At the r2SCAN+rVV10 level, tetrakis(dimethylamido)hafnium adsorbed on a full inhibitor layer of (dimethylamino)trimethylsilane (bound by SiMe3(NMe2) → SiC5H14N* + ½ H2; 2.2 per nm²) on clean Ru(10-10) surface (0.92 nm² surface unit cell) (remark: not checked against measurements; crowded by its periodic images; its electronic state is in doubt; r2SCAN+rVV10's magnetism here may be an artefact; the inhibitors move aside, over an unknown barrier) shows an adsorption energy for molecular (undissociated) adsorption, negative if favourable of -1.12 eV.
At the rev-vdW-DF2//r2SCAN+rVV10 level, trichloro(cyclopentadienyl)hafnium adsorbed on a full inhibitor layer of acetic acid (bound by AcOH + OH* → C2H3O2* + H2O; 6.7 per nm²) on amorphous HfO2 with 6.7 OH per 100 Å² of surface (1.19 nm² surface unit cell) (remark: not checked against measurements; one patch of a glass that a learned potential made) shows an adsorption energy for molecular (undissociated) adsorption, negative if favourable of -0.96 eV.
At the r2SCAN+rVV10 level, methoxo(methyl)bis(methylcyclopentadienyl)hafnium adsorbed on a full inhibitor layer of aniline (bound by aniline → C6H6N* + ½ H2; 2.7 per nm²) on clean W(110) surface (1.48 nm² surface unit cell) (remark: not checked against measurements) shows an adsorption energy for molecular (undissociated) adsorption, negative if favourable of -1.00 eV.
According to rev-vdW-DF2//r2SCAN+rVV10, MoF6 adsorbed on a full inhibitor layer of ethanol (bound by EtOH → C2H5O* + ½ H2; 5.9 per nm²), less one molecule per cell, on clean Mo(110) surface (1.54 nm² surface unit cell) (remark: not checked against measurements; the inhibitors move aside, over an unknown barrier; the reference layer relaxed to a lower form) has an adsorption energy for molecular (undissociated) adsorption, negative if favourable of -2.99 eV.
At the RPBE//r2SCAN+rVV10 level, tris(cyclopentadienyl)lanthanum adsorbed on clean TiN(100) (1.16 nm² surface unit cell) (remark: not checked against measurements) shows an adsorption energy for molecular (undissociated) adsorption, negative if favourable of 0.89 eV.
According to r2SCAN+rVV10, tetrakis(dimethylamido)hafnium adsorbed on a full inhibitor layer of butanoic acid (bound by nPrCOOH → C4H7O2* + ½ H2; 6.1 per nm²) on clean Cu(111) surface (1.48 nm² surface unit cell) (remark: not checked against measurements) has an adsorption energy for molecular (undissociated) adsorption, negative if favourable of -0.60 eV.
According to rev-vdW-DF2//r2SCAN+rVV10, MoO2Cl2 adsorbed on a full inhibitor layer of acetylacetone (enol) (bound by Hacac + OH* → C5H7O2* + H2O; 3.1 per nm²) on amorphous Ta2O5 with 4.7 OH per 100 Å² of surface (1.27 nm² surface unit cell) (remark: not checked against measurements; one patch of a glass that a learned potential made; the adsorbed precursor has a lower state, perhaps behind a barrier; the slab has a lower form) has an adsorption energy for molecular (undissociated) adsorption, negative if favourable of -0.79 eV.
According to r2SCAN+rVV10, tetrakis(ethylmethylamido)hafnium adsorbed on (101)-oriented α-cristobalite SiO2 with surface Si–H species at an areal density of 4.9 nm⁻² (1.63 nm² surface unit cell) (remark: not checked against measurements) has an adsorption energy for molecular (undissociated) adsorption, negative if favourable of -0.68 eV.
At the HSE06-D3(BJ)//r2SCAN+rVV10 level, MoO2Cl2 adsorbed on a full inhibitor layer of bis(dimethylamino)dimethylsilane (bound by SiMe2(NMe2)2 + H* → SiC4H12N* + C2H7N; 2.0 per nm²), less one molecule per cell, on amorphous MoO3 slab with a surface OH density of 4.1 per nm², modeling the native oxide on molybdenum (1.46 nm² surface unit cell) (remark: not checked against measurements; one patch of a glass that a learned potential made) shows an adsorption energy for molecular (undissociated) adsorption, negative if favourable of -0.83 eV.
According to rev-vdW-DF2//r2SCAN+rVV10, H2 adsorbed on a full inhibitor layer of butyl(dimethylamino)dimethylsilane (bound by SiMe2(nBu)(NMe2) + H* → SiC6H15* + C2H7N; 2.7 per nm²) on amorphous Al2O3 with 7.2 OH per 100 Å² of surface (1.11 nm² surface unit cell) (remark: r2SCAN+rVV10 missed its lab check on layers' densities and losses; one patch of a glass that a learned potential made; the slab has a lower form) has an adsorption energy for molecular (undissociated) adsorption, negative if favourable of -0.05 eV.
According to optB88-vdW//r2SCAN+rVV10, HfCl4 adsorbed on a full inhibitor layer of (dimethylamino)trimethylsilane (bound by SiMe3(NMe2) + H* → SiC3H9* + C2H7N; 2.8 per nm²), less one molecule per cell, on hydroxylated (0001) surface of wurtzite ZnO with 5.6 bridging OH groups per nm² (1.44 nm² surface unit cell) (remark: not checked against measurements; includes a rearrangement of the surface; the polar slab has an unscreened field) has an adsorption energy for molecular (undissociated) adsorption, negative if favourable of -3.44 eV.
At the HSE06-D3(BJ)//r2SCAN+rVV10 level, tricarbonyl(cycloheptatriene)molybdenum adsorbed on Co native oxide surface model: wurtzite CoO(0001), 5.7 OH/nm², all bridging (1.40 nm² surface unit cell) (remark: not checked against measurements; includes a rearrangement of the surface; the adsorbed molecule has a nearly broken bond) shows an adsorption energy for molecular (undissociated) adsorption, negative if favourable of -1.26 eV.
At the rev-vdW-DF2//r2SCAN+rVV10 level, tetrakis(dimethylamido)hafnium adsorbed on a full inhibitor layer of aniline (bound by aniline → C6H6N* + ½ H2; 3.4 per nm²) on bare W-terminated WC(0001) (0.88 nm² surface unit cell) (remark: not checked against measurements; crowded by its periodic images; the layer has a lower form) shows an adsorption energy for molecular (undissociated) adsorption, negative if favourable of -0.86 eV.
At the rev-vdW-DF2//r2SCAN+rVV10 level, tricarbonyl(trimethylenemethane)ruthenium adsorbed on a full inhibitor layer of butylphosphonic acid (bound by BuPO3H2 + OH* → PC4H10O3* + H2O; 3.8 per nm²) on disordered RuO2/Ru(0001) with 3.8 OH nm⁻², a stand-in for ruthenium's native oxide (1.57 nm² surface unit cell) (remark: not checked against measurements; its electronic state is in doubt; one patch of a glass that a learned potential made) shows an adsorption energy for molecular (undissociated) adsorption, negative if favourable of -0.58 eV.
At the optB88-vdW//r2SCAN+rVV10 level, HfCl4 adsorbed on a full inhibitor layer of butanethiol (bound by BuSH → C4H9S* + H*; 3.6 per nm²) on CoSi2(111) terminating in a Si-Co-Si sandwich layer, without adsorbates (1.10 nm² surface unit cell) (remark: not checked against measurements) shows an adsorption energy for molecular (undissociated) adsorption, negative if favourable of -0.56 eV.
According to rev-vdW-DF2//r2SCAN+rVV10, H2 adsorbed on amorphous WO3 with 4.1 OH per nm² (a model of tungsten's native oxide), carrying the product of O-H* + Ru(C6H6)(chd) → O-Ru(C6H6)(chd·H)* (1.46 nm² cell) (remark: not checked against measurements; one patch of a glass that a learned potential made) has an adsorption energy for molecular (undissociated) adsorption, negative if favourable of -0.09 eV.
At the r2SCAN+rVV10 level, pentakis(dimethylamido)tantalum adsorbed on a full inhibitor layer of acetic acid (bound by AcOH → C2H3O2* + ½ H2; 5.2 per nm²) on clean distorted cubic-phase TaN(100) (1.54 nm² surface unit cell) (remark: not checked against measurements; its electronic state is in doubt; the ideal slab's distortion is peculiar to this cell) shows an adsorption energy for molecular (undissociated) adsorption, negative if favourable of -0.60 eV.
According to ωB97M-V//r2SCAN+rVV10, H2 adsorbed on m-ZrO2(-111), hydroxylated with 4.5 μ2-OH per nm², bearing the product of O-H* + MoO2Br2 → O-MoO2Br* + HBr (1.33 nm² surface unit cell) (remark: not checked against measurements) has an adsorption energy for molecular (undissociated) adsorption, negative if favourable of -0.20 eV.
At the r2SCAN+rVV10 level, H2 adsorbed on AlN(0001), with NH2 on three in four of the top Al atoms and NH3 on the rest, carrying the product of N-H* + MoO2Br2 → N-MoO2Br* + HBr (1.00 nm² cell) (remark: not checked against measurements; the polar slab has an unscreened field; the precursor's own reaction is doubtful) shows an adsorption energy for molecular (undissociated) adsorption, negative if favourable of -0.08 eV.
According to rev-vdW-DF2//r2SCAN+rVV10, (1-ethyl-1,4-cyclohexadiene)(ethylbenzene)ruthenium adsorbed on fully H-covered 4H-SiC(0001) with one adatom on each top Si site (0.98 nm² surface unit cell) (remark: not checked against measurements; crowded by its periodic images; on the hexagonally stacked one of this polytype's two terraces) has an adsorption energy for molecular (undissociated) adsorption, negative if favourable of -0.71 eV.
At the optB88-vdW//r2SCAN+rVV10 level, bis(ethylcyclopentadienyl)ruthenium adsorbed on a full inhibitor layer of aniline (bound by aniline → aniline*; 1.3 per nm²) on bare Ir(111) (1.59 nm² cell) (remark: not checked against measurements) shows an adsorption energy for molecular (undissociated) adsorption, negative if favourable of -1.38 eV.
According to rev-vdW-DF2//r2SCAN+rVV10, bis(cyclopentadienyl)nickel adsorbed on Si(100)-(2×1):H with one H per dimer atom (1.18 nm² surface unit cell) (remark: not checked against measurements) has an adsorption energy for molecular (undissociated) adsorption, negative if favourable of -0.48 eV.
At the r2SCAN+rVV10 level, H2 adsorbed on Cu2O(100) (5.6 bridging OH/nm², a model of copper's native oxide) after O-H* + WCl5 → O-WCl4* + HCl, with its product in place (1.43 nm² surface unit cell) (remark: not checked against measurements) shows an adsorption energy for molecular (undissociated) adsorption, negative if favourable of -0.08 eV.
According to rev-vdW-DF2//r2SCAN+rVV10, H2O adsorbed on a full inhibitor layer of ethanol (bound by EtOH → C2H5O* + ½ H2; 5.4 per nm²) on clean Co(0001) surface (1.47 nm² surface unit cell) (remark: r2SCAN+rVV10 missed its lab check on layers' densities and losses; includes a rearrangement of the surface) has an adsorption energy for molecular (undissociated) adsorption, negative if favourable of 0.08 eV.
At the rev-vdW-DF2//r2SCAN+rVV10 level, H2 adsorbed on β-Si3N4(0001) with 6.0 OH and 6.0 NH per nm², carrying the product of O-H* + Ru(EtCp)(NC4H4) → O-Ru(EtCp)* + pyrrole (1.50 nm² cell) (remark: not checked against measurements; the slab has a lower form) shows an adsorption energy for molecular (undissociated) adsorption, negative if favourable of -0.53 eV.
At the r2SCAN+rVV10 level, HfCl4 adsorbed on a full inhibitor layer of aniline (bound by aniline → C6H6N* + ½ H2; 2.4 per nm²) on clean Ta(110) surface (1.23 nm² surface unit cell) (remark: not checked against measurements) shows an adsorption energy for molecular (undissociated) adsorption, negative if favourable of -1.00 eV.